| Crystal | Theory | Result |
|---|---|---|
| Cu$_2$SnTe$_3$(010)/rhombohedral GeTe(11$\bar{2}$0) interface | r2SCAN+rVV10 | shortest distance across 2.59 Å; interface dipole -0.215 eV |
| Fe$_3$C(010)/tetragonal GeO$_2$(101) interface | r2SCAN+rVV10 | shortest distance across 1.87 Å; interface dipole -0.967 eV |
| cubic Laves phase YRh2 (110) on a cubic Cs2PtCl6 (110) substrate | r2SCAN+rVV10 | shortest distance across 2.61 Å; interface dipole -1.34 eV |
| I4mm BaSrTi2O6(110) [perovskite (100)] on P-43m Cu3VSe4(100) | r2SCAN+rVV10 | shortest distance across 1.82 Å |